DFT results

According to PBEsol + Landauer transport, O at the Σ19 (331)[1-10] symmetric tilt grain boundary in fcc Cu (interstitially segregated, 0.9 solute atoms per square nanometre) (remark: the same calculation in r2SCAN missed its lab check on pure metals' clean boundaries; may not be converged) has a specific resistance added to the clean boundary's of 0.106 fΩ m², a specific resistance of 0.357 fΩ m², a mean electron reflection probability of 29.3 % and a Landauer conductance per area of 0.8186 ×10¹⁵ S/m².

According to LAK + Landauer transport, the bcc Mo Σ9 (114)[1-10] symmetrical tilt grain boundary containing Ta (on Mo sites, solute coverage 2.37 atoms/nm²) (remark: the same calculation in r2SCAN missed its lab check on pure metals' clean boundaries; may not be converged) has a specific resistance added to the clean boundary's of -0.055 fΩ m², a specific resistance of 0.904 fΩ m², a mean electron reflection probability of 51.7 % and a Landauer conductance per area of 0.5720 ×10¹⁵ S/m².

According to PBEsol + Landauer transport, C at the Σ9 (221)[1-10] symmetric tilt grain boundary in fcc Ir (interstitial, 1.13 solute atoms per nm²) (remark: the same calculation in r2SCAN missed its lab check on pure metals' clean boundaries; may not be converged) has a specific resistance added to the clean boundary's of 0.038 fΩ m², a specific resistance of 0.648 fΩ m², a mean electron reflection probability of 56.1 % and a Landauer conductance per area of 0.8664 ×10¹⁵ S/m².

According to PBEsol + Landauer transport, Al segregated at the fcc Rh Σ5 (310)[001] symmetric tilt GB (on Rh sites, solute coverage 4.38 atoms/nm²) (remark: the same calculation in r2SCAN missed its lab check on pure metals' clean boundaries; may not be converged) has a specific resistance added to the clean boundary's of 0.193 fΩ m², a specific resistance of 0.736 fΩ m², a mean electron reflection probability of 63.4 % and a Landauer conductance per area of 0.8607 ×10¹⁵ S/m².